Al2Pd2Ti3 [R-3m, rhombohedral], neutral Ti monovacancy (VTi) (next to 6 Al, 6 Pd and 2 Ti), 28-site supercell / DFT (r2SCAN) / density of states within about 0.4 eV of the Fermi level: 0.518 states/eV per atom / spin polarisation near the Fermi level: 20.67 % / net spin moment of the cell: 13.57 μB / largest spin moment on one atom: 1.264 μB
Na [Im-3m], Cd substituting for Na, 1 in 32 / DFT-LDA / density of states within about 0.4 eV of the Fermi level: 0.478 states/eV per atom
GaMg2 [P31c, trigonal], Ge replacing Ga (GeGa) (9-fold site), 1 out of 18 / mBEEF (remark: doubtful: the cells may differ in a second way, such as a distortion that only some of them made, so their differences needn't come from the stated change) / density of states within about 0.4 eV of the Fermi level: 0.325 states/eV per atom
Al6GaP3As4 [P-1, triclinic], neutral P-on-As antisite (PAs) (next to 5 Al and 1 Ga), 28-site supercell / r2SCAN+SOC / density of states within about 0.4 eV of the Fermi level: 0.325 states/eV per atom
Mo5VTi2 [I4/mmm, tetragonal], neutral Mo-on-vanadium antisite (Mo_V), 32-site supercell / DFT (r2SCAN) / density of states within about 0.4 eV of the Fermi level: 0.961 states/eV per atom
MnFe5Co6 [Immm], neutral B interstitial, 24-atom cell / hybrid DFT (HSE06) / density of states within about 0.4 eV of the Fermi level: 0.148 states/eV per atom / spin polarisation near the Fermi level: 51.04 % / net spin moment of the cell: 58.84 μB / largest spin moment on one atom: 3.471 μB
In3Zn2 [P63/mmc, hexagonal], Cd replacing In (CdIn) (10-fold site), 1 out of 18 / DFT (PBEsol) / density of states within about 0.4 eV of the Fermi level: 0.367 states/eV per atom
InNi2Lu2 [P4/mbm, tetragonal], Hg replacing In (HgIn), 1 out of 6 / DFT (r2SCAN) / density of states within about 0.4 eV of the Fermi level: 0.639 states/eV per atom